First-principles data

| Crystal | System | Method | Remark | σ_surf along the 7.11 Å cell vector (tension-positive convention) [N/m] | τ⊥ (surface stress normal to the 7.11 Å cell edge, tension positive) [N/m] | Unsigned shear surface stress along the cell's 7.11 Å side [N/m] |
|---|---|---|---|---|---|---|
| vacuum-separated HfO2 (111) slab containing 2 cation planes and constructed from the non-centrosymmetric orthorhombic structure (space group Pca2_1) | c as the polar axis, uptake of 4 H2O per surface plus transfer of 1 H⁺ from the positive to the negative surface, cell area 45 Å² | r2SCAN+rVV10 | not checked against measurements | 0.88 | 0.70 | 0.12 |